Calculated properties

[DFT (r2SCAN)] ordered ZrIn0.5Al0.5 [I-4m2], (100) slab, 10.4 Å film: surface energy = 1.69 J/m²